First-principles data

| Formula | Space group | System | Theory | Result |
|---|---|---|---|---|
| Co3N | P6322 | - | PBEsol+SOC | net magnetic moment μ 0.67 μB per atom |
| tetragonal palladium copper gallium arsenide Pd4CuGaAs | P4/mmm | - | HSE06 hybrid DFT | average volume per atom 15.1 A^3/atom |
| YZrCu$_2$Al$_2$ | No. 187 | lattice parameters set to YZrCu$_2$Ga$_2$ values | HSE06 hybrid DFT | DOS within ~0.2 eV of E$_F$ 0.652 states/eV per atom |
| BaBiPO$_6$ | No. 149 | - | HSE06 hybrid DFT | calculated E$_g$ (direct) 3.035 eV |
| boron trichloride | No. 176 | under 4 GPa | HSE06+D3 | calculated E$_g$ (direct) 6.014 eV |
| TiSn3C4 | P3m1 | - | GLLB-SC | m$_e$* 0.77 m_e |
| WTaSi$_2$ | No. 187 | lattice parameters set to WMoSi$_2$ values | DFT-LDA | DOS within ~0.2 eV of E$_F$ 0.524 states/eV per atom; mean carrier speed at the Fermi energy 4.791 10⁵ m/s |
| Sc$_3$C | No. 167 | - | DFT-LDA | average volume per atom 17.9 A^3/atom |
| zinc metastannate | No. 38 | - | MACE-MPA-0 (machine-learned potential) | bulk modulus B$_0$ 70 GPa |
| YPt$_2$Pd | No. 123 | - | N12 | min. optical phonon freq. at Γ (imag. as negative) 112.1 cm^-1 |
| YGe3 | Cmcm | - | HSE06 hybrid DFT | average volume per atom 20.5 A^3/atom |
| Cs$_2$SrOsO$_6$ | No. 225 | - | r²SCAN+D3(BJ) | ε$_s$ 13.3 |
| HfPt$_2$Ga | No. 194 | - | r2SCAN meta-GGA | average volume per atom 17.0 A^3/atom |
| RbLuTe$_2$ | No. 166 | - | PET-OMAD-S+D3(BJ) (machine-learned potential) | average volume per atom 33.1 A^3/atom |
| ZnHgSe2 | Cm | +1% uniaxial strain along [001] | GGA-PBEsol | min. optical phonon freq. at Γ (imag. as negative) 19.32 cm^-1 |
| Mn$_2$ZnGaGe$_2$ | No. 63 | - | OFR2 | net magnetic moment μ 0.67 μB per atom |